Simulation summary

Compound & Symmetry & System & Theory & Remark & Result \\
\hline
AuLi$_3$ & #225 & Ag at the Au position (Ag$_\text{Au}$), substituted fraction x = 1/8 & PBE & - & unit-cell parameter a 6.336 Å; average distance from the impurity site to the 8 nearest atoms 2.780 Å; change in average atomic volume 0.831 % \\
HfSnTeSSe2 & - & sheet & PET-OMat-S (machine-learned potential) & - & alloy formation energy referenced to the corresponding HfSnS$_2$Se$_2$ and HfSnTe$_2$Se$_2$ sheets 6.778 meV/atom \\
Fe3CoPtNi & Amm2 & (010) surface, 5.6 Å film & PBE & - & surface energy σ 2.26 J/m² \\
InGaSb$_2$ & #156 & Cd at the In position (Cd$_\text{In}$), substituted fraction x = 1/9 & r2SCAN & - & computed gap between the highest occupied and lowest unoccupied levels 0.000 eV \\
SnSi$_5$N$_8$ & #6 & neutral N monovacancy (V$_\text{N}$) (site 4 of 8), 28-atom supercell & PBEsol+D3(BJ) & doubtful & M$_{tot}$ per cell 0.499 Bohr magnetons; max. atomic spin moment m$_s$ 0.122 Bohr magnetons \\
rutile tin dioxide & - & (001) surface plane, 6.4 Å thick & SevenNet-0+D3(BJ) (machine-learned potential) & - & surface energy σ 1.88 J/m² \\
TiVO$_4$ & #119 & - & PBEsol & - & electronic density of states near the Fermi level (within about 0.4 eV) 0.444 states/eV per atom; spin polarization near the Fermi level 84.97 %; max. atomic spin moment m$_s$ 0.735 Bohr magnetons \\
silver(II) oxide & #131 & F at the O position (F$_\text{O}$), substituted fraction x = 1/16 & PBE & - & unit-cell parameter a 3.304 Å; lattice constant c 5.591 Å; average distance from the impurity site to the 4 nearest atoms 2.283 Å; change in average atomic volume 1.222 % \\